First-principles data

trigonal InSiS3 (P-31m, #162), v_In^× defect, In-rich
functional: r2SCAN+rVV10
remark: ends as another defect, in which one Si atom has moved into the empty site
defect formation enthalpy ΔHf: 3.75 eV

monoclinic CaP2 (P21/c, #14)
functional: r2SCAN + spin-orbit coupling
remark: The undoped crystal's own electrons and holes change the coefficient by 10 μV/K or more up to 10¹⁸ per cm³ at 900 K, and the second set's often at heavier doping and lower temperature too. Those values hang on the gap, and on giving electrons and holes the same relaxation time. r2SCAN usually makes a gap too narrow. HSE06 gives these bands a gap of 1.52 eV
σ/τ (undoped, best-conducting axis, 600 K): 0.00028 ×10¹⁸ per Ω m s
σ/τ (undoped, best-conducting axis, 900 K): 0.016 ×10¹⁸ per Ω m s
second-largest eigenvalue of the σ/τ tensor at zero doping and 600 K: 0.00015 ×10¹⁸ per Ω m s
second-largest eigenvalue of the σ/τ tensor at zero doping and 900 K: 0.0085 ×10¹⁸ per Ω m s
undoped electrical conductivity over relaxation time along the third principal axis at 600 K: 0.00010 ×10¹⁸ per Ω m s
undoped electrical conductivity over relaxation time along the third principal axis at 900 K: 0.0068 ×10¹⁸ per Ω m s

4H SiC(0001)A/Ag2SeO4(001) stack
functional: r2SCAN+rVV10
work of interfacial separation: 3.73 J/m²
minimum interfacial distance: 1.42 Å

tetragonal Ti4Mn3Al (P4/mmm, #123)
functional: r2SCAN
E: 185 GPa
universal anisotropy index (5G_V/GR + KV/KR − 6): 0.14

rhombohedral Zr2MnZn3 (R-3m, #166)
functional: r2SCAN + spin-orbit coupling
magnetocrystalline anisotropy K: 0.26 MJ/m³
E_MCA: 0.16 meV per magnetic atom

Ti4V3Cr5 (Amm2)
functional: r2SCAN
min E(other magnetic orders) − min E(altermagnetic orders): 1.1 meV per magnetic atom

La2AuAlSe5 (Cmc21)
functional: r2SCAN+rVV10
electric field gradient (EFG) Vzz at gold nuclei: 36.2 ×10²¹ V/m²
EFG asymmetry parameter η at the Au site: 0.31
magnitude of the Au quadrupole coupling constant: 479 MHz
position of the highest-frequency peak in the gold NQR spectrum: 243 MHz

tetragonal BaMnZnP (P4/nmm, #129)
functional: r2SCAN + spin-orbit coupling
orbital moment μL of Mn for spins parallel to the c axis: 0.008 μB
mL(Mn) with spins along the a direction: 0.012 μB

hexagonal ordered GaSe0.75S0.25 (P63mc, #186), hole carriers
functional: HSE06 + spin-orbit coupling
Seebeck coefficient (1e+21 cm⁻³ doping, 900 K): 46 uV/K

orthorhombic Ba12Cu5In (Immm, #71)
functional: r2SCAN
electric field gradient (EFG) Vzz at indium nuclei: 5.90 ×10²¹ V/m²
EFG asymmetry parameter η at the In site: 0.16
magnitude of the In quadrupole coupling constant: 110 MHz
position of the highest-frequency peak in the indium NQR spectrum: 18.3 MHz

orthorhombic ordered Sc0.5Al0.5N (Pmc21, #26), Fe_Sc defect
functional: r2SCAN with HSE06 band edges
E_CBM - E(-/2-): 0.14 eV

monoclinic Ba2ZnO3 (C2/c, #15), Ba_i defect, in the growth that favours it most
functional: r2SCAN with HSE06 band edges
remark: further charges may be stable
charge-state +2 formation energy (EF at the VB maximum): -1.21 eV
charge-state 0 formation energy (EF at the VB maximum): 6.03 eV

CrFe2Ru (P4/mmm)
functional: r2SCAN + spin-orbit coupling
orbital moment μL of Fe for spins parallel to the c axis: 0.064 μB
orbital moment μL of Ru for spins parallel to the c axis: 0.049 μB
mL(Fe) with spins along the a direction: 0.062 μB
mL(Ru) with spins along the a direction: 0.041 μB

Fe4Co8AlSi3 (R-3m)
functional: r2SCAN + spin-orbit coupling
magnetocrystalline anisotropy K: -0.011 MJ/m³

monoclinic NiTi2Te4 (C2/m, #12)
functional: r2SCAN
Curie temperature (Tc): 127 K

tetragonal CuHg2BSe4 (I-4, #82)
functional: HSE06 + spin-orbit coupling
relaxation-time-normalized electrical conductivity of the undoped crystal parallel to the a axis at room temperature: 5.3e-06 ×10¹⁸ per Ω m s
relaxation-time-normalized electrical conductivity of the undoped crystal parallel to the a axis at 600 K: 0.0079 ×10¹⁸ per Ω m s
relaxation-time-normalized electrical conductivity of the undoped crystal parallel to the a axis at 900 K: 0.12 ×10¹⁸ per Ω m s
undoped conductivity σ along lattice vector c divided by scattering time τ at room temperature: 3.9e-06 ×10¹⁸ per Ω m s
undoped conductivity σ along lattice vector c divided by scattering time τ at 600 K: 0.0058 ×10¹⁸ per Ω m s
undoped conductivity σ along lattice vector c divided by scattering time τ at 900 K: 0.086 ×10¹⁸ per Ω m s